According to PBEsol, Al4 Ga2 Ti9 (Cm) has a volume of 15.9 Å³ per atom.
At the PET-OMat-S (machine-learned potential) level, Bi2 In1 Ni2 Sn1 (P42/mcm) shows a volume of 22.6 Å³ per atom.
According to PBEsol, Li2 Lu1 S4 Y1 (I-4m2) has a volume of 19.3 Å³ per atom.
At the PET-OMAD-S (machine-learned potential) level, Al1 In4 Ti5 (P4/mmm) shows a volume of 17.9 Å³ per atom.
According to r2SCAN+D3(BJ), Al1 In2 Zr1 (I4/mmm) has a volume of 20.3 Å³ per atom.
At the r2SCAN+D3(BJ) level, I4 Li1 Sc1 (C2/m) shows a volume of 34.2 Å³ per atom.
According to PBEsol, Ag1 Ba4 P1 (P2/m) has a volume of 48.2 Å³ per atom.
According to PET-MAD-S 1.6 (machine-learned potential), Ge1 Sc4 Te4 (C2/m) has a volume of 26.9 Å³ per atom.
At the SevenNet-0 (machine-learned potential) level, As1 Rh2 Si1 Sr1 (I4mm) shows a volume of 18.6 Å³ per atom.
At the PET-MAD-S 1.6 (machine-learned potential) level, Ag3Sn2Sb2 (P-1) (remark: doubtful: the cells may differ in a second way, such as a distortion that only some of them made, so their differences needn't come from the stated change) shows a volume of 24.1 Å³ per atom.
According to PBEsol, BaIr4Si4 (I4/m) has a volume of 17.4 Å³ per atom.
At the PBEsol level, Sc6Ru4Ir (Imm2) shows a volume of 17.2 Å³ per atom.
According to MEAM (force field), Co3 Fe3 Mn1 (R3m) has a volume of 11.6 Å³ per atom.
According to PET-OMat-S (machine-learned potential), Nb11 W1 (Immm) has a volume of 18.1 Å³ per atom.
At the PET-OMat-S+D3(BJ) (machine-learned potential) level, Ca1 Cl4 S2 Sr3 (Pm) shows a volume of 28.3 Å³ per atom.
According to MACE-MPA-0 (machine-learned potential), AgCuNiSn (Ama2) has a volume of 15.5 Å³ per atom.